First-principles data

formula	space group	functional	result
RbLaP₂S₆	No. 14	r2SCAN+rVV10	electrons per atom (filled shells, S 3p) 4.6; band centre from the valence band top (filled shells, S 3p) -1.95 eV
VFeRhZn	No. 216	r²SCAN	electrons per atom (filled shells, V 3d) 3.9; band centre from the Fermi level (filled shells, V 3d) -2.08 eV; electrons per atom (filled shells, Fe 3d) 6.9; band centre from the Fermi level (filled shells, Fe 3d) -2.16 eV; electrons per atom (filled shells, Rh 4d) 8.4; band centre from the Fermi level (filled shells, Rh 4d) -3.20 eV
K₃ZnIn₃Br₈	No. 166	r2SCAN+rVV10	electrons per atom (filled shells, In 5p) 0.8; electrons per atom (filled shells, Br 4p) 5.6; band centre from the valence band top (filled shells, Br 4p) -2.26 eV
RbMnCmWO₆	No. 4	r2SCAN+U	electrons per atom (filled shells, Cm 5f) 7.1; band centre from the valence band top (filled shells, Cm 5f) -1.59 eV; electrons per atom (filled shells, W 5d) 3.0; band centre from the valence band top (filled shells, W 5d) -5.46 eV; electrons per atom (filled shells, O 2p) 5.0; band centre from the valence band top (filled shells, O 2p) -3.66 eV
Cs2IrO2F4	C2/m	r²SCAN	electrons per atom (filled shells, F 2p) 5.6; band centre from the valence band top (filled shells, F 2p) -4.60 eV
HfZr₂Cu₃Al₃	No. 38	r²SCAN	electrons per atom (filled shells, Hf 5d) 3.1; band centre from the Fermi level (filled shells, Hf 5d) -2.31 eV; electrons per atom (filled shells, Zr 4d) 3.1; band centre from the Fermi level (filled shells, Zr 4d) -2.12 eV; electrons per atom (filled shells, Cu 3d) 9.6; band centre from the Fermi level (filled shells, Cu 3d) -3.92 eV
Zr₂TaNi	No. 123	r²SCAN	electrons per atom (filled shells, Zr 4d) 3.1; band centre from the Fermi level (filled shells, Zr 4d) -2.14 eV; electrons per atom (filled shells, Ta 5d) 3.9; band centre from the Fermi level (filled shells, Ta 5d) -1.79 eV; electrons per atom (filled shells, Ni 3d) 8.8; band centre from the Fermi level (filled shells, Ni 3d) -2.22 eV
CaPt₂AlSn	No. 129	r²SCAN	electrons per atom (filled shells, Sn 5p) 3.0; band centre from the Fermi level (filled shells, Sn 5p) -3.61 eV
C13H10Cl2O3S	P-1	r2SCAN+rVV10	electrons per atom (filled shells, C 2p) 2.8; band centre from the valence band top (filled shells, C 2p) -4.39 eV; electrons per atom (filled shells, H 1s) 0.7; band centre from the valence band top (filled shells, H 1s) -5.17 eV; electrons per atom (filled shells, O 2p) 4.6; band centre from the valence band top (filled shells, O 2p) -3.88 eV
K₃Ag₂PdF₉	No. 164	r²SCAN	electrons per atom (filled shells, F 2p) 5.7; band centre from the valence band top (filled shells, F 2p) -4.44 eV
Li2CrZr2S6	C2/m	r²SCAN	electrons per atom (filled shells, Cr 3d) 4.7; band centre from the Fermi level (filled shells, Cr 3d) -3.56 eV; electrons per atom (filled shells, Zr 4d) 2.7; electrons per atom (filled shells, S 3p) 4.8; band centre from the Fermi level (filled shells, S 3p) -4.27 eV
AuCl	I41/amd	r2SCAN+rVV10	electrons per atom (filled shells, Au 5d) 9.6; band centre from the valence band top (filled shells, Au 5d) -3.15 eV; electrons per atom (filled shells, Cl 3p) 5.4; band centre from the valence band top (filled shells, Cl 3p) -4.31 eV